First-principles data

DFT-r2SCAN predicts that SrZrN$_2$ [R$\bar{3}$m] has a density of 5.89 g/cm3, an E$_{compound}$ − E$_{competing}$ phases of -85 meV atom⁻¹ and an energy of cohesion of 5.82 eV atom⁻¹. DFT-r2SCAN predicts that TlCr$_3$S$_5$ [C2/m] has a density of 5.00 g/cm3, an E$_{compound}$ − E$_{competing}$ phases of -12 meV atom⁻¹ and an energy of cohesion of 4.01 eV atom⁻¹.